At the r²SCAN level, the Cu2PS4(100) surface [No. 82] shows a surface energy of 0.42 J/m². According to r²SCAN+rVV10, the InCuSiTe4(101) surface [No. 82] (remark: may be polar) has a surface energy of 0.50 J/m². At the r²SCAN level, a neutral scandium monovacancy (V_Sc) in CuPt2Sc [No. 123] shows a change of the net moment by a vacancy of 0.00 μB. At the r²SCAN+rVV10 level, the VAs(010) surface [No. 194] shows a surface energy of 1.57 J/m². According to r²SCAN, the BeNi2(001) surface [No. 139] has a work function of 4.84 eV. At the DD-r²SCANH with spin-orbit coupling level, Cd3SbO7B [No. 33] shows an excess of the least direct gap over the band gap by DD-r2SCANH of 0.32 eV. At the RPBE level, the Pd4Ge(1-11) surface [No. 2] shows a work function of 4.74 eV. According to r²SCAN+rVV10, the GaK3Te3(021) surface [No. 14] (remark: perhaps lowered by a distortion) has a surface energy of 0.29 J/m².